DFT results

With r2SCAN with semicore states, we obtain for an O atom (bonded to 1 In and 3 Zn at 1.92 to 2.15 Å) in amorphous InGaZnO₄ cooled from the melt at 3 K/ps (quenched, defect-free, sample ID 8) (remark: such values missed their lab check; a learned potential made the glass) a C_Q (e²qQ/h) of ¹⁷O of 1.03 MHz.